{"formula": "Rb2SBr6", "sg": "Fm-3m", "case": "gap: HSE06, wavelength: 589, thickness: 500", "xc": "r2SCAN+rVV10 with independent particles and HSE06's gap, at long wavelengths", "long-wave refractive index by independent particles": 2.44, "long-wave birefringence by independent particles": 0.000}
{"formula": "Cs2O8OsW", "sg": "#121", "case": "gap: own, wavelength: 589, thickness: 500", "xc": "r2SCAN with independent particles and r2SCAN's gap, at long wavelengths", "long-wave refractive index by independent particles": 2.00, "long-wave birefringence by independent particles": 0.068}
{"formula": "Mg3ZnO4", "sg": "I4/mmm", "case": "gap: HSE06, wavelength: 589, thickness: 500", "xc": "r2SCAN with independent particles and HSE06's gap, at long wavelengths", "long-wave refractive index by independent particles": 1.78, "long-wave birefringence by independent particles": 0.013}
{"formula": "BrCl3Pb", "sg": "#2", "case": "gap: HSE06, wavelength: 589, thickness: 500", "xc": "r2SCAN+rVV10 with independent particles and HSE06's gap, at long wavelengths", "long-wave refractive index by independent particles": 2.15, "long-wave birefringence by independent particles": 0.656}
{"formula": "NaO3RbTi", "sg": "#15", "case": "gap: G0W0, wavelength: 589, thickness: 500", "xc": "r2SCAN+rVV10 with independent particles and G0W0's gap, at long wavelengths", "long-wave refractive index by independent particles": 1.76, "long-wave birefringence by independent particles": 0.084}
{"formula": "BiCsHgSe3", "sg": "#63", "case": "gap: own, wavelength: 2000, thickness: 500", "xc": "r2SCAN+rVV10 with independent particles and r2SCAN+rVV10's gap, at long wavelengths", "long-wave refractive index by independent particles": 3.07, "long-wave birefringence by independent particles": 0.546}
{"formula": "AsBeCs", "sg": "#74", "case": "gap: HSE06, wavelength: 589, thickness: 500", "xc": "r2SCAN with independent particles and HSE06's gap, at long wavelengths", "long-wave refractive index by independent particles": 2.38, "long-wave birefringence by independent particles": 0.402}
{"formula": "F6LiPa", "sg": "#225", "case": "gap: own, wavelength: 589, thickness: 500", "xc": "r2SCAN with independent particles and r2SCAN's gap, at long wavelengths", "long-wave refractive index by independent particles": 1.49, "long-wave birefringence by independent particles": 0.000}
{"formula": "AsISe", "sg": "#156", "case": "gap: own, wavelength: 589, thickness: 500", "xc": "r2SCAN with independent particles and r2SCAN's gap, at long wavelengths", "long-wave refractive index by independent particles": 3.77, "long-wave birefringence by independent particles": 0.653}
{"formula": "GeSn2Sr3Te6", "sg": "#6", "case": "gap: HSE06, wavelength: 589, thickness: 500", "xc": "r2SCAN with independent particles and HSE06's gap, at long wavelengths", "long-wave refractive index by independent particles": 3.56, "long-wave birefringence by independent particles": 0.462}
{"formula": "O2Rb2Zn", "sg": "#63", "case": "gap: HSE06, wavelength: 589, thickness: 500", "xc": "r2SCAN with independent particles and HSE06's gap, at long wavelengths", "long-wave refractive index by independent particles": 1.76, "long-wave birefringence by independent particles": 0.135}
{"formula": "LiGeBr3", "sg": "R-3", "case": "gap: G0W0, wavelength: 589, thickness: 500", "xc": "r2SCAN+rVV10 with independent particles and G0W0's gap, at long wavelengths", "long-wave refractive index by independent particles": 2.10, "long-wave birefringence by independent particles": 0.005}
{"formula": "S2SbTl", "sg": "#6", "case": "gap: HSE06, wavelength: 589, thickness: 500", "xc": "r2SCAN with independent particles and HSE06's gap, at long wavelengths", "long-wave refractive index by independent particles": 3.35, "long-wave birefringence by independent particles": 0.588}
{"formula": "N3RbTi2", "sg": "#164", "case": "gap: HSE06, wavelength: 589, thickness: 500", "xc": "r2SCAN with independent particles and HSE06's gap, at long wavelengths", "long-wave refractive index by independent particles": 2.96, "long-wave birefringence by independent particles": 0.538}
{"formula": "S4Si", "sg": "#141", "case": "gap: HSE06, wavelength: 589, thickness: 500", "xc": "r2SCAN+rVV10 with independent particles and HSE06's gap, at long wavelengths", "long-wave refractive index by independent particles": 2.14, "long-wave birefringence by independent particles": 0.025}
{"formula": "OsAl2", "sg": "I4/mmm", "case": "gap: HSE06, wavelength: 589, thickness: 500", "xc": "r2SCAN with independent particles and HSE06's gap, at long wavelengths", "long-wave refractive index by independent particles": 3.70, "long-wave birefringence by independent particles": 0.129}
{"formula": "F6Hg3Sn", "sg": "#14", "case": "gap: G0W0, wavelength: 589, thickness: 500", "xc": "r2SCAN with independent particles and G0W0's gap, at long wavelengths", "long-wave refractive index by independent particles": 1.82, "long-wave birefringence by independent particles": 0.439}
{"formula": "INbTe", "sg": "#160", "case": "gap: G0W0, wavelength: 1064, thickness: 500", "xc": "r2SCAN+rVV10 with independent particles and G0W0's gap, at long wavelengths", "long-wave refractive index by independent particles": 3.73, "long-wave birefringence by independent particles": 0.061}
{"formula": "BaSrS2", "sg": "R-3m", "case": "gap: HSE06, wavelength: 589, thickness: 500", "xc": "r2SCAN with independent particles and HSE06's gap, at long wavelengths", "long-wave refractive index by independent particles": 2.08, "long-wave birefringence by independent particles": 0.004}
{"formula": "SeO2", "sg": "P42/mbc", "case": "gap: HSE06, wavelength: 589, thickness: 500", "xc": "r2SCAN+rVV10 with independent particles and HSE06's gap, at long wavelengths", "long-wave refractive index by independent particles": 1.98, "long-wave birefringence by independent particles": 0.093, "lab value": "refractive index = 1.76 (at 589 nm), size of the birefringence = 0.03 (at 589 nm)"}
{"formula": "ordered SnTe0.5Se0.5", "sg": "#11", "case": "gap: G0W0, wavelength: 1064, thickness: 500", "xc": "r2SCAN with independent particles and G0W0's gap, at long wavelengths", "long-wave refractive index by independent particles": 5.09, "long-wave birefringence by independent particles": 0.313}
{"formula": "OZn", "case": "gap: G0W0, wavelength: 589, thickness: 500", "xc": "r2SCAN with independent particles and G0W0's gap, at long wavelengths", "long-wave refractive index by independent particles": 1.91, "long-wave birefringence by independent particles": 0.010, "lab value": "refractive index = 2.029 (wurtzite, one of two listed values), size of the birefringence = 0.016 (hexagonal, at 589 nm)"}
{"formula": "GeSbAs", "sg": "Pnma", "case": "gap: own, wavelength: 589, thickness: 500", "xc": "r2SCAN with independent particles and r2SCAN's gap, at long wavelengths", "long-wave refractive index by independent particles": 4.42, "long-wave birefringence by independent particles": 0.496}
{"formula": "Ag2BeGeTe4", "sg": "#82", "case": "gap: HSE06, wavelength: 589, thickness: 500", "xc": "r2SCAN+rVV10 with independent particles and HSE06's gap, at long wavelengths", "long-wave refractive index by independent particles": 3.22, "long-wave birefringence by independent particles": 0.019}
{"formula": "Cd(SeCN)2", "sg": "P21/c", "case": "gap: HSE06, wavelength: 589, thickness: 500", "xc": "r2SCAN with independent particles and HSE06's gap, at long wavelengths", "long-wave refractive index by independent particles": 2.01, "long-wave birefringence by independent particles": 0.411}
{"formula": "BiCdO3", "sg": "R3", "case": "gap: HSE06, wavelength: 589, thickness: 500", "xc": "r2SCAN with independent particles and HSE06's gap, at long wavelengths", "long-wave refractive index by independent particles": 2.57, "long-wave birefringence by independent particles": 0.040}
{"formula": "Na2(BF4)(BH4)", "sg": "P1", "case": "gap: G0W0, wavelength: 157, thickness: 500", "xc": "r2SCAN with independent particles and G0W0's gap, at long wavelengths", "long-wave refractive index by independent particles": 1.37, "long-wave birefringence by independent particles": 0.011}
{"formula": "NaNbTe2", "sg": "#160", "case": "gap: G0W0, wavelength: 1064, thickness: 500", "xc": "r2SCAN with independent particles and G0W0's gap, at long wavelengths", "long-wave refractive index by independent particles": 3.67, "long-wave birefringence by independent particles": 0.893}
{"formula": "Ag2KPS4", "sg": "#121", "case": "gap: HSE06, wavelength: 1064, thickness: 500", "xc": "r2SCAN with independent particles and HSE06's gap, at long wavelengths", "long-wave refractive index by independent particles": 2.30, "long-wave birefringence by independent particles": 0.134}
{"formula": "GeHfSb2Te6", "sg": "#8", "case": "gap: G0W0, wavelength: 1064, thickness: 500", "xc": "r2SCAN+rVV10 with independent particles and G0W0's gap, at long wavelengths", "long-wave refractive index by independent particles": 4.03, "long-wave birefringence by independent particles": 0.416}
{"formula": "AlF6Lu", "sg": "#148", "case": "gap: HSE06, wavelength: 589, thickness: 500", "xc": "r2SCAN with independent particles and HSE06's gap, at long wavelengths", "long-wave refractive index by independent particles": 1.39, "long-wave birefringence by independent particles": 0.000}
{"formula": "Al3AsS3", "sg": "#25", "case": "gap: HSE06, wavelength: 589, thickness: 500", "xc": "r2SCAN with independent particles and HSE06's gap, at long wavelengths", "long-wave refractive index by independent particles": 2.29, "long-wave birefringence by independent particles": 0.015}